Relaxed structures from a DFT study of a Si vacancy near the interface of pseudomorphic Si0.5Ge0.5 on Si(001)

They can include metastable forms and reference structures, such as a clean host or a free molecule. Learned potentials proposed many of the starting structures, and made any amorphous part.

A periodic cell (Ge60Si179, charge -3, net moment 1 μB), relaxed in r2SCAN:
239
Lattice="12.174 0 0 0 12.174 0 0 0 33.1968" pbc="T T T"
Si 6.638 4.243 0.644
Ge 10.303 5.465 0.638
Ge 7.871 0.579 0.672
Si 11.564 1.806 0.664
Si 3.02 3.014 0.718
Ge 1.802 6.665 0.701
Si 5.433 7.957 0.673
Ge 9.079 9.154 0.674
Ge 0.6 10.302 0.685
Si 4.237 11.562 0.713
Ge 6.048 6.095 2.03
Ge 0.006 0.013 2.103
Si 3.632 1.202 2.103
Ge 7.227 2.441 2.093
Ge 10.971 3.626 2.08
Si 2.393 4.813 2.099
Ge 9.757 7.312 2.109
Si 1.205 8.492 2.115
Si 4.872 9.756 2.087
Si 8.455 10.951 2.112
Si 1.846 0.611 3.509
Si 5.426 1.787 3.51
Ge 9.107 3.035 3.508
Si 0.604 4.255 3.507
Ge 4.21 5.472 3.491
Ge 7.875 6.72 3.51
Si 11.611 7.875 3.505
Ge 3.037 9.146 3.503
Si 6.663 10.357 3.504
Ge 10.298 11.55 3.496
Ge 1.21 2.429 4.936
Ge 4.851 3.618 4.938
Si 0.01 6.063 4.878
Si 3.636 7.304 4.896
Si 7.273 8.557 4.888
Ge 10.98 9.698 4.899
Si 2.457 11.003 4.902
Si 6.071 12.17 4.896
Ge 9.714 1.209 4.982
Ge 8.484 4.869 4.955
Si 7.843 0.616 6.325
Ge 10.383 5.477 6.343
Ge 1.833 6.659 6.307
Ge 5.465 7.903 6.289
Ge 9.111 9.087 6.319
Ge 0.636 10.419 6.33
Si 4.261 11.598 6.277
Si 11.567 1.816 6.372
Si 3.027 3.057 6.362
Si 6.678 4.219 6.352
Ge 3.659 1.22 7.745
Si 7.264 2.416 7.717
Si 10.99 3.629 7.726
Si 2.463 4.854 7.749
Ge 1.204 8.526 7.738
Ge 4.855 9.782 7.703
Ge 8.552 10.99 7.723
Si 0.01 0.042 7.786
Ge 6.084 6.054 7.756
Si 9.719 7.281 7.758
Ge 9.131 3.02 9.082
Si 7.926 6.698 9.13
Si 10.387 11.553 9.144
Si 1.825 0.625 9.166
Si 5.489 1.87 9.151
Ge 0.631 4.242 9.161
Si 4.249 5.447 9.156
Ge 11.529 7.906 9.184
Ge 3.039 9.157 9.183
Ge 6.706 10.374 9.157
Si 4.848 3.648 10.545
Ge 8.527 4.877 10.527
Si 2.419 11.007 10.545
Ge 6.123 0.072 10.587
Ge 9.752 1.189 10.559
Si 1.28 2.423 10.579
Si 0.048 6.084 10.569
Ge 3.676 7.271 10.589
Ge 7.329 8.507 10.576
Si 10.93 9.761 10.56
Ge 0.603 10.372 11.947
Si 7.953 0.63 12.025
Ge 11.622 1.814 11.982
Si 3.07 3.055 11.972
Ge 6.683 4.23 11.971
Ge 10.387 5.5 11.957
Si 1.838 6.644 11.976
Si 5.509 7.895 11.982
Si 9.144 9.197 11.973
Ge 4.234 11.611 11.968
Si 3.675 1.269 13.374
Si 7.359 2.436 13.398
Ge 10.983 3.665 13.424
Si 2.459 4.858 13.377
Ge 6.086 6.092 13.428
Ge 9.719 7.354 13.378
Ge 1.246 8.494 13.354
Ge 4.917 9.739 13.361
Si 8.589 10.997 13.377
Si 0.011 12.163 13.403
Ge 1.856 0.625 14.764
Ge 5.514 1.84 14.802
Si 9.13 3.079 14.801
Si 0.664 4.286 14.778
Si 4.241 5.465 14.809
Si 7.94 6.681 14.811
Ge 11.57 7.96 14.821
Ge 3.092 9.088 14.812
Ge 6.769 10.39 14.796
Si 10.389 11.577 14.784
Si 6.132 0.016 16.232
Ge 9.767 1.245 16.195
Ge 1.25 2.479 16.213
Si 4.898 3.689 16.196
Si 8.559 4.885 16.192
Ge 0.048 6.084 16.215
Si 3.69 7.263 16.219
Ge 7.361 8.508 16.227
Si 10.982 9.801 16.212
Ge 2.48 10.963 16.227
Si 7.946 0.609 17.613
Si 11.594 1.868 17.623
Si 3.109 3.074 17.591
Si 6.732 4.287 17.553
Si 10.367 5.483 17.598
Si 1.882 6.716 17.611
Si 5.493 7.906 17.594
Si 9.207 9.153 17.613
Si 0.618 10.367 17.601
Si 4.331 11.58 17.604
Si 3.699 1.24 18.944
Si 7.342 2.467 18.934
Si 6.134 6.092 18.948
Si 0.028 0.025 18.956
Si 11.006 3.701 18.996
Si 2.481 4.885 18.964
Si 9.818 7.323 18.974
Si 1.258 8.545 18.964
Si 4.91 9.74 18.96
Si 8.592 10.964 18.988
Si 1.861 0.633 20.293
Si 5.523 1.848 20.303
Si 9.163 3.069 20.318
Si 4.306 5.49 20.31
Si 7.967 6.713 20.302
Si 3.081 9.154 20.331
Si 6.75 10.345 20.317
Si 0.667 4.343 20.376
Si 11.639 7.935 20.371
Si 10.433 11.552 20.375
Si 6.116 0.011 21.655
Si 9.764 1.231 21.668
Si 1.244 2.454 21.658
Si 4.907 3.664 21.671
Si 8.584 4.905 21.684
Si 3.699 7.304 21.675
Si 7.382 8.527 21.683
Si 2.444 10.994 21.672
Si 0.15 6.194 21.807
Si 11.125 9.752 21.794
Si 7.932 0.607 23.017
Si 11.582 1.849 23.017
Si 3.067 3.043 23.018
Si 6.735 4.287 23.026
Si 10.422 5.538 23.049
Si 5.523 7.945 23.006
Si 9.215 9.138 23.043
Si 4.29 11.55 22.998
Si 1.982 6.902 23.244
Si 0.829 10.274 23.235
Si 12.16 0.001 24.348
Si 4.583 9.638 24.346
Si 3.633 1.192 24.358
Si 7.307 2.434 24.369
Si 10.979 3.675 24.378
Si 2.478 4.884 24.356
Si 6.123 6.115 24.378
Si 9.914 7.371 24.442
Si 8.454 10.927 24.377
Si 2.134 8.829 25.039
Si 6.525 10.28 25.647
Si 1.787 0.602 25.73
Si 5.46 1.807 25.709
Si 9.136 3.044 25.722
Si 0.631 4.296 25.729
Si 4.277 5.479 25.742
Si 7.986 6.724 25.715
Si 11.856 8.021 25.741
Si 10.314 11.541 25.715
Si 3.433 7.383 26.845
Si 2.286 10.757 26.837
Si 7.225 8.513 27.047
Si 6.017 12.116 27.036
Si 9.708 1.197 27.071
Si 1.198 2.445 27.069
Si 4.858 3.631 27.071
Si 8.505 4.868 27.076
Si 12.149 6.112 27.091
Si 10.916 9.713 27.086
Si 5.31 7.896 28.285
Si 4.117 11.459 28.279
Si 7.851 0.578 28.401
Si 11.541 1.819 28.426
Si 3.022 3.031 28.429
Si 6.67 4.246 28.427
Si 10.325 5.468 28.432
Si 1.823 6.672 28.417
Si 9.056 9.125 28.41
Si 0.572 10.362 28.407
Si 3.596 1.138 29.709
Si 5.995 6.102 29.715
Si 4.803 9.708 29.705
Si 7.262 2.403 29.778
Si 10.926 3.639 29.791
Si 2.414 4.859 29.791
Si 9.682 7.3 29.772
Si 1.184 8.518 29.754
Si 8.474 10.949 29.781
Si 12.154 12.169 29.788
Si 1.808 0.594 31.148
Si 5.41 1.781 31.106
Si 9.094 3.016 31.138
Si 0.591 4.24 31.144
Si 7.83 6.692 31.102
Si 11.527 7.912 31.113
Si 3.01 9.119 31.121
Si 6.62 10.33 31.098
Si 10.317 11.565 31.128
Si 4.233 5.465 31.15
Si 9.735 1.207 32.507
Si 1.213 2.421 32.518
Si 4.814 3.615 32.496
Si 8.436 4.85 32.462
Si 12.146 6.085 32.462
Si 3.638 7.31 32.498
Si 7.233 8.516 32.474
Si 10.926 9.736 32.474
Si 2.446 10.942 32.505
Si 6.016 12.143 32.482

A periodic cell (Ge60Si179, charge -3, net moment 1 μB), relaxed in r2SCAN:
239
Lattice="12.174 0 0 0 12.174 0 0 0 33.1968" pbc="T T T"
Si 6.678 4.231 0.648
Ge 7.923 0.565 0.673
Si 11.603 1.786 0.658
Si 3.053 2.988 0.708
Ge 10.355 5.445 0.656
Ge 1.84 6.644 0.703
Si 5.471 7.939 0.672
Ge 9.126 9.138 0.687
Ge 0.638 10.284 0.686
Si 4.283 11.542 0.703
Ge 6.079 6.08 2.034
Si 3.664 1.18 2.096
Ge 7.26 2.426 2.092
Ge 11.007 3.6 2.086
Si 2.421 4.787 2.096
Ge 9.791 7.293 2.119
Si 1.233 8.473 2.116
Si 4.9 9.738 2.085
Si 8.488 10.936 2.117
Ge 0.036 12.169 2.102
Si 1.872 0.598 3.506
Si 5.451 1.775 3.506
Ge 9.132 3.027 3.511
Si 0.632 4.241 3.51
Ge 4.232 5.458 3.489
Ge 7.899 6.712 3.515
Si 11.638 7.865 3.512
Ge 3.061 9.135 3.502
Si 6.686 10.347 3.502
Ge 10.324 11.543 3.5
Ge 1.227 2.414 4.937
Ge 4.866 3.604 4.936
Si 0.026 6.05 4.88
Si 3.649 7.291 4.894
Si 7.287 8.549 4.89
Ge 10.996 9.689 4.902
Si 2.47 10.991 4.901
Si 6.084 12.159 4.895
Ge 9.727 1.2 4.985
Ge 8.499 4.86 4.958
Si 7.85 0.613 6.326
Ge 10.393 5.477 6.346
Ge 1.843 6.657 6.308
Ge 5.472 7.9 6.287
Ge 9.12 9.087 6.321
Ge 0.645 10.418 6.333
Si 4.269 11.594 6.276
Si 11.575 1.814 6.374
Si 3.037 3.052 6.362
Si 6.686 4.215 6.352
Ge 3.655 1.215 7.746
Si 7.261 2.412 7.718
Si 10.988 3.626 7.727
Si 2.461 4.848 7.747
Ge 1.202 8.523 7.739
Ge 4.852 9.777 7.703
Ge 8.549 10.988 7.726
Si 0.005 0.039 7.787
Ge 6.083 6.051 7.755
Si 9.717 7.28 7.761
Si 5.48 1.873 9.15
Ge 9.124 3.025 9.083
Si 7.918 6.704 9.13
Si 10.377 11.559 9.148
Si 1.814 0.633 9.167
Ge 0.623 4.249 9.161
Si 4.241 5.451 9.154
Ge 11.522 7.914 9.188
Ge 3.03 9.164 9.185
Ge 6.696 10.378 9.158
Si 4.829 3.651 10.543
Ge 8.51 4.882 10.527
Si 2.397 11.013 10.546
Ge 6.101 0.075 10.587
Ge 9.731 1.195 10.563
Si 1.256 2.43 10.581
Si 0.03 6.089 10.571
Ge 3.657 7.274 10.587
Ge 7.311 8.511 10.578
Si 10.912 9.768 10.565
Si 7.926 0.641 12.026
Ge 11.592 1.832 11.988
Si 3.043 3.07 11.968
Ge 6.659 4.241 11.967
Ge 10.365 5.512 11.959
Si 1.815 6.658 11.977
Si 5.484 7.904 11.98
Si 9.121 9.208 11.977
Ge 0.579 10.39 11.954
Ge 4.205 11.627 11.967
Si 12.152 0.009 13.41
Si 3.635 1.287 13.372
Si 7.32 2.447 13.396
Ge 10.943 3.68 13.435
Si 2.425 4.87 13.377
Ge 6.049 6.099 13.425
Ge 9.688 7.363 13.382
Ge 1.212 8.507 13.355
Ge 4.877 9.748 13.352
Si 8.556 11.009 13.38
Ge 1.817 0.656 14.773
Ge 5.464 1.873 14.798
Si 9.077 3.098 14.808
Si 0.627 4.307 14.781
Si 4.201 5.483 14.811
Si 7.899 6.689 14.807
Ge 11.536 7.979 14.825
Ge 3.053 9.108 14.813
Ge 6.722 10.407 14.784
Si 10.35 11.603 14.79
Si 6.071 0.04 16.205
Ge 9.723 1.272 16.206
Ge 1.213 2.514 16.23
Si 4.843 3.713 16.212
Si 8.485 4.897 16.206
Ge 0.002 6.101 16.219
Si 3.639 7.279 16.22
Ge 7.302 8.519 16.206
Si 10.938 9.824 16.212
Ge 2.432 10.984 16.224
Si 7.869 0.642 17.584
Si 11.555 1.908 17.638
Si 3.059 3.124 17.627
Si 6.648 4.325 17.595
Si 10.307 5.487 17.581
Si 1.833 6.738 17.62
Si 5.443 7.923 17.588
Si 9.14 9.172 17.583
Si 0.573 10.392 17.604
Si 4.281 11.611 17.595
Si 3.651 1.267 18.947
Si 7.276 2.48 18.938
Si 9.731 7.328 18.923
Si 4.858 9.764 18.932
Si 8.505 10.993 18.935
Si 12.165 0.059 18.958
Si 10.966 3.742 19.02
Si 2.42 4.936 19.019
Si 6.012 6.134 19.008
Si 1.2 8.564 18.966
Si 1.823 0.683 20.313
Si 5.455 1.889 20.324
Si 9.111 3.069 20.302
Si 7.902 6.72 20.286
Si 11.539 7.914 20.308
Si 3.049 9.177 20.31
Si 6.688 10.366 20.295
Si 10.332 11.594 20.295
Si 0.601 4.43 20.439
Si 4.166 5.619 20.445
Si 10.975 9.765 21.63
Si 2.403 11 21.641
Si 6.069 0.028 21.651
Si 9.733 1.235 21.654
Si 1.208 2.513 21.678
Si 4.817 3.72 21.69
Si 8.502 4.887 21.652
Si 7.314 8.538 21.653
Si 0.076 6.311 21.884
Si 3.454 7.452 21.874
Si 7.913 0.6 23.006
Si 11.591 1.755 23.012
Si 6.679 4.281 23.016
Si 10.348 5.463 22.989
Si 5.472 7.949 22.984
Si 9.163 9.105 22.996
Si 0.709 10.058 22.981
Si 4.237 11.599 23.004
Si 2.979 3.211 23.073
Si 1.523 7.61 23.681
Si 3.623 1.286 24.344
Si 8.542 10.93 24.348
Si 0.06 12.002 24.284
Si 7.304 2.433 24.356
Si 10.981 3.616 24.352
Si 2.333 5.155 24.374
Si 6.057 6.105 24.366
Si 9.748 7.261 24.374
Si 4.871 9.749 24.365
Si 11.765 7.765 25.484
Si 2.972 8.9 25.473
Si 1.833 0.528 25.676
Si 5.478 1.803 25.706
Si 9.152 3.006 25.704
Si 0.639 4.221 25.718
Si 4.242 5.442 25.724
Si 7.908 6.668 25.708
Si 6.714 10.324 25.703
Si 10.403 11.492 25.678
Si 11.058 9.593 26.926
Si 2.441 10.783 26.911
Si 9.769 1.154 27.041
Si 1.226 2.363 27.04
Si 12.164 6.044 27.05
Si 3.679 7.288 27.046
Si 4.882 3.619 27.067
Si 8.53 4.833 27.065
Si 7.319 8.491 27.066
Si 6.095 12.139 27.053
Si 0.639 10.28 28.347
Si 4.237 11.469 28.34
Si 7.932 0.563 28.404
Si 11.583 1.776 28.414
Si 3.049 2.989 28.406
Si 6.709 4.214 28.428
Si 10.359 5.437 28.426
Si 1.84 6.656 28.392
Si 5.492 7.873 28.421
Si 9.204 9.072 28.352
Si 3.653 1.137 29.731
Si 8.564 10.898 29.738
Si 0.033 12.106 29.74
Si 7.321 2.38 29.781
Si 10.97 3.604 29.777
Si 2.447 4.831 29.761
Si 6.096 6.045 29.78
Si 9.744 7.266 29.772
Si 1.235 8.485 29.755
Si 4.883 9.699 29.759
Si 1.846 0.554 31.128
Si 5.471 1.767 31.117
Si 9.146 2.995 31.142
Si 0.632 4.216 31.13
Si 4.267 5.437 31.143
Si 7.914 6.664 31.14
Si 11.579 7.883 31.117
Si 3.06 9.095 31.128
Si 6.716 10.31 31.106
Si 10.379 11.527 31.11
Si 9.787 1.175 32.492
Si 1.249 2.39 32.499
Si 4.855 3.596 32.5
Si 8.5 4.821 32.486
Si 0.018 6.056 32.464
Si 3.678 7.281 32.498
Si 7.288 8.492 32.491
Si 10.969 9.709 32.474
Si 2.485 10.92 32.504
Si 6.079 12.122 32.481

A periodic cell (Ge60Si179, charge -2), relaxed in r2SCAN:
239
Lattice="12.174 0 0 0 12.174 0 0 0 33.1968" pbc="T T T"
Si 6.676 4.233 0.649
Ge 7.92 0.567 0.674
Si 11.601 1.788 0.659
Si 3.05 2.99 0.71
Ge 10.353 5.446 0.656
Ge 1.839 6.645 0.702
Si 5.468 7.94 0.673
Ge 9.123 9.139 0.688
Ge 0.635 10.285 0.687
Si 4.28 11.543 0.703
Ge 6.078 6.082 2.035
Si 3.663 1.181 2.096
Ge 7.259 2.428 2.093
Ge 11.005 3.603 2.086
Si 2.42 4.79 2.096
Ge 9.79 7.295 2.119
Si 1.232 8.473 2.114
Si 4.897 9.739 2.085
Si 8.486 10.938 2.117
Ge 0.033 12.17 2.102
Si 1.87 0.598 3.505
Si 5.45 1.776 3.507
Ge 9.131 3.028 3.51
Si 0.631 4.241 3.511
Ge 4.232 5.46 3.489
Ge 7.899 6.713 3.515
Si 11.637 7.865 3.511
Ge 3.059 9.134 3.502
Si 6.684 10.347 3.504
Ge 10.322 11.543 3.5
Ge 1.228 2.415 4.937
Ge 4.866 3.607 4.936
Si 0.026 6.052 4.883
Si 3.649 7.292 4.895
Si 7.287 8.549 4.891
Ge 10.994 9.69 4.902
Si 2.469 10.992 4.902
Si 6.082 12.16 4.897
Ge 9.726 1.201 4.985
Ge 8.499 4.861 4.957
Si 7.85 0.614 6.326
Ge 10.392 5.475 6.345
Ge 1.843 6.657 6.31
Ge 5.472 7.9 6.289
Ge 9.12 9.087 6.32
Ge 0.643 10.416 6.333
Si 4.266 11.593 6.278
Si 11.575 1.813 6.372
Si 3.038 3.052 6.362
Si 6.686 4.216 6.351
Ge 3.655 1.215 7.747
Si 7.262 2.414 7.719
Si 10.99 3.626 7.726
Si 2.463 4.849 7.748
Ge 1.203 8.524 7.739
Ge 4.851 9.777 7.704
Ge 8.548 10.987 7.726
Si 0.005 0.039 7.786
Ge 6.084 6.051 7.754
Si 9.72 7.28 7.759
Ge 9.126 3.024 9.085
Si 7.92 6.703 9.13
Si 10.376 11.558 9.148
Si 1.814 0.63 9.167
Si 5.481 1.871 9.151
Ge 0.625 4.248 9.161
Si 4.243 5.451 9.154
Ge 11.523 7.913 9.187
Ge 3.031 9.162 9.185
Ge 6.696 10.377 9.157
Si 4.831 3.651 10.543
Ge 8.513 4.882 10.527
Si 2.398 11.012 10.547
Ge 6.102 0.073 10.587
Ge 9.732 1.194 10.563
Si 1.257 2.429 10.582
Si 0.032 6.088 10.57
Ge 3.659 7.274 10.587
Ge 7.314 8.51 10.575
Si 10.914 9.767 10.565
Si 7.927 0.638 12.024
Ge 11.593 1.829 11.987
Si 3.045 3.068 11.968
Ge 6.662 4.24 11.965
Ge 10.368 5.511 11.959
Si 1.817 6.658 11.977
Si 5.487 7.902 11.978
Si 9.122 9.205 11.975
Ge 0.58 10.389 11.954
Ge 4.206 11.624 11.967
Si 12.153 0.008 13.41
Si 3.637 1.284 13.372
Si 7.322 2.446 13.395
Ge 10.946 3.68 13.434
Si 2.428 4.87 13.376
Ge 6.053 6.098 13.424
Ge 9.69 7.362 13.381
Ge 1.213 8.506 13.355
Ge 4.879 9.746 13.352
Si 8.557 11.007 13.38
Ge 1.819 0.654 14.774
Ge 5.465 1.87 14.798
Si 9.08 3.095 14.807
Si 0.63 4.305 14.781
Si 4.205 5.482 14.81
Si 7.902 6.688 14.806
Ge 11.537 7.977 14.824
Ge 3.055 9.106 14.812
Ge 6.723 10.405 14.784
Si 10.351 11.601 14.79
Si 6.073 0.038 16.205
Ge 9.726 1.271 16.206
Ge 1.215 2.512 16.23
Si 4.845 3.711 16.21
Si 8.487 4.895 16.206
Ge 0.005 6.099 16.218
Si 3.641 7.278 16.219
Ge 7.305 8.518 16.205
Si 10.94 9.822 16.211
Ge 2.434 10.982 16.224
Si 7.871 0.64 17.583
Si 11.556 1.907 17.637
Si 3.061 3.122 17.626
Si 6.65 4.324 17.594
Si 10.31 5.485 17.58
Si 1.835 6.737 17.619
Si 5.446 7.921 17.587
Si 9.142 9.171 17.582
Si 0.576 10.39 17.603
Si 4.283 11.609 17.594
Si 3.653 1.266 18.946
Si 7.277 2.479 18.938
Si 9.734 7.327 18.922
Si 4.86 9.762 18.932
Si 8.506 10.991 18.935
Si 12.167 0.057 18.957
Si 10.968 3.741 19.02
Si 2.422 4.935 19.018
Si 6.014 6.133 19.008
Si 1.202 8.563 18.966
Si 1.824 0.682 20.312
Si 5.456 1.887 20.324
Si 9.112 3.068 20.302
Si 7.904 6.719 20.285
Si 11.54 7.913 20.307
Si 3.05 9.176 20.309
Si 6.689 10.365 20.296
Si 10.333 11.593 20.294
Si 0.603 4.429 20.438
Si 4.167 5.618 20.444
Si 10.975 9.764 21.629
Si 2.404 10.999 21.64
Si 6.069 0.027 21.651
Si 9.734 1.234 21.654
Si 1.209 2.512 21.677
Si 4.818 3.719 21.69
Si 8.503 4.887 21.652
Si 7.315 8.537 21.653
Si 0.078 6.31 21.884
Si 3.455 7.451 21.873
Si 7.913 0.6 23.005
Si 11.592 1.754 23.012
Si 6.68 4.281 23.016
Si 10.348 5.463 22.989
Si 5.472 7.948 22.984
Si 9.163 9.105 22.996
Si 0.709 10.057 22.98
Si 4.236 11.599 23.004
Si 2.979 3.212 23.072
Si 1.524 7.609 23.68
Si 3.622 1.286 24.343
Si 8.541 10.93 24.348
Si 0.06 12.002 24.285
Si 7.304 2.433 24.356
Si 10.981 3.616 24.352
Si 2.333 5.157 24.375
Si 6.057 6.106 24.366
Si 9.748 7.262 24.375
Si 4.87 9.749 24.364
Si 11.764 7.766 25.485
Si 2.97 8.901 25.473
Si 1.831 0.529 25.676
Si 5.477 1.804 25.706
Si 9.151 3.007 25.704
Si 0.638 4.222 25.718
Si 4.241 5.443 25.724
Si 7.907 6.669 25.708
Si 6.713 10.325 25.703
Si 10.401 11.493 25.679
Si 11.056 9.594 26.927
Si 2.44 10.784 26.911
Si 9.767 1.155 27.042
Si 1.224 2.365 27.04
Si 3.677 7.289 27.047
Si 4.881 3.62 27.067
Si 8.529 4.834 27.066
Si 12.162 6.045 27.051
Si 7.317 8.492 27.066
Si 6.093 12.14 27.053
Si 0.637 10.281 28.348
Si 4.235 11.471 28.34
Si 7.929 0.564 28.405
Si 11.581 1.778 28.415
Si 3.047 2.991 28.406
Si 6.707 4.215 28.428
Si 10.357 5.439 28.427
Si 1.838 6.658 28.393
Si 5.49 7.875 28.421
Si 9.202 9.073 28.352
Si 3.651 1.139 29.731
Si 8.562 10.9 29.739
Si 0.031 12.107 29.74
Si 7.319 2.382 29.782
Si 10.968 3.605 29.778
Si 2.446 4.833 29.761
Si 6.094 6.046 29.78
Si 9.741 7.268 29.773
Si 1.233 8.486 29.756
Si 4.88 9.701 29.76
Si 1.844 0.556 31.128
Si 5.468 1.769 31.117
Si 9.143 2.997 31.142
Si 0.63 4.218 31.131
Si 4.265 5.439 31.142
Si 7.911 6.666 31.14
Si 11.576 7.885 31.118
Si 3.057 9.097 31.128
Si 6.713 10.311 31.106
Si 10.377 11.528 31.111
Si 9.784 1.177 32.493
Si 1.247 2.392 32.5
Si 4.853 3.599 32.501
Si 8.498 4.822 32.486
Si 0.016 6.058 32.464
Si 3.676 7.283 32.498
Si 7.286 8.494 32.492
Si 10.966 9.711 32.477
Si 2.482 10.921 32.505
Si 6.077 12.124 32.482
